vdW-DF-C09 predicts that Zr replacing Ca (Zr_Ca) in calcium iridium platinum silicide Ca2IrPt3Si4 (C222, no. 21) (1 of 6 replaced) has a DOS within ~0.4 eV of EF of 0.380 states/eV per atom.
r2SCAN gives Y3AsS2 (11-20) (P-3m1, no. 164) (film thickness 5.9 Å) an E_vac − EF of 2.8 eV.
r2SCAN+rVV10 gives Ti2GeWC4 (Cm, no. 8) a DOS within ~0.4 eV of EF of 0.305 states/eV per atom.
r2SCAN+rVV10 gives neutral antisite Pt on the Sb sublattice (Pt_Sb) in hafnium iron platinum antimonide Hf2FePtSb2 (I-42d, no. 122) (simulation box of 24 atoms) a total spin moment per cell of 3 μ_B and a highest spin magnetic moment among all atomic sites of 1.938 μ_B.
PBEsol+D3 predicts that the (100) surface of Rb4OBr2 (I4/mmm) (8.1 Å film) has a theoretical energy band gap of 0.6 eV.
TASK gives CN (010) (Pnnm, no. 58) (film thickness 10.6 Å) (remark: doubtful) an E_vac − EF of 3.9 eV.
PBEsol predicts that a (11-20) slab of manganese mercury selenide MnHgSe2 (R-3m, no. 166) (film thickness 8.4 Å) has a magnetic moment per atom of 0.5 μ_B/atom.
r2SCAN predicts that a (001) slab of SrCa2Ir intermetallic (Cmcm, no. 63) (film thickness 9.2 Å) has a DOS within ~0.2 eV of EF of 0.438 states/eV per atom.
r2SCAN+D3(BJ) gives P replacing S (P_S) (site 3 of 3) in TaW2S5Se (Cm, no. 8) (5% P-doped) a DOS within ~0.4 eV of EF of 0.386 states/eV per atom.
PBEsol gives LaPdAgSn2 intermetallic (P4/nmm, no. 129) (remark: without LO-TO splitting) an ω_max(Γ) of 212 1/cm.
PET-OMAD-S (machine-learned potential) gives the barium sulfide BaS2 (C2/c, no. 15) a formation energy of -1.5 eV/atom.
PBEsol gives MgLaRhSi2 (I-4m2) a DOS within ~0.4 eV of EF of 0.489 states/eV per atom.